DFT results

1. Cd1 F6 Mg1 Tl2 (P4/mmm, No. 123), under 6 GPa: GAM (remark: doubtful) directional harmonic mean hole mass ⟨1/m$_{h}$*⟩⁻¹ 1.783 m_0
2. As1 Bi2 Cd2 Ge2 P1 (P1, No. 1), ordered P1 structure with 50% unlike-atom pairs: SevenNet-l3i5 (machine-learned potential) cell volume per atom 30.0 Å³ per atom
3. Fe1 Lu1 Mn6 O12 (C2/m, No. 12): PBE+U total magnetic moment per atom 1.35 Bohr magnetons per atom
4. Cu1 Ta2 W2 (I4/mmm, No. 139): PET-OMat-S (machine-learned potential) (remark: without LO-TO splitting) ω$_{max}$(Γ) 190 1/cm
5. Al1 Hg1 Sc1 Se2 Te2 (C2, No. 5): TASK calculated minimum vertical band gap 2.023 eV
6. Be1 Hg2 Se1 Te2 (Imm2, No. 44): HSE06 (remark: doubtful) directional harmonic mean hole mass ⟨1/m$_{h}$*⟩⁻¹ 0.171 m_0
7. GeI3 (R-3), -3% biaxial strain in the (10-10) plane: r2SCAN+D3(BJ) E$_{strained}$ − E$_{unstrained}$ 5.237 meV/atom, average of the two in-plane principal stresses (tension taken as positive) -0.650 GPa
8. C$_{18}$H$_{4}$Cl$_{4}$N$_{4}$S$_{4}$ (P-1, No. 2), under 2 GPa: DD-r2SCANH (remark: doubtful: the k-mesh, or the interpolation on it, may be too coarse) calculated minimum vertical band gap 2.241 eV
9. Hg2 Sb1 Zr1 (I-4m2, No. 119), -2.4% biaxial strain parallel to (001), zero out-of-plane strain: PET-MAD-S 1.6 (machine-learned potential) E$_{strained}$ − E$_{unstrained}$ 16.14 meV/atom, average of the two in-plane principal stresses (tension taken as positive) -5.275 GPa
10. Hf3S4Te2 (P-3m1): r2SCAN+rVV10 (remark: doubtful: it includes the strain energy of another functional's geometry) heat of formation -1.56 eV atom⁻¹
11. In1 K1 S1 (Cmcm, No. 63): PET-MAD-S 1.6 (machine-learned potential) lowest q = 0 optical phonon frequency ν$_{opt}$ (minus sign if imaginary) 56.47 1/cm
12. Pd2 Sn2 Sr1 (P4/nmm, No. 129): HISS calculated E$_{g}$ 0.00 eV
13. triclinic CaGe$_{2}$O$_{5}$, +3% biaxial strain parallel to (010), zero out-of-plane strain: HSE06 calculated minimum vertical band gap 3.993 eV, E$_{strained}$ − E$_{unstrained}$ 20.00 meV/atom, average of the two in-plane principal stresses (tension taken as positive) 9.262 GPa
14. C3 Nb4 Ta1 Ti1 (Cm, No. 8): HSE06 (remark: doubtful: it includes the strain energy of another functional's geometry) heat of formation -0.71 eV atom⁻¹
15. Ge6 Mo1 Ti2 (C222, No. 21): r²SCAN maximum distance from Mo to its first-shell neighbors 2.835 Å
16. Al2 La1 O6 Y1 (Imm2, No. 44): r2SCAN+rVV10 cell volume per atom 10.5 Å³ per atom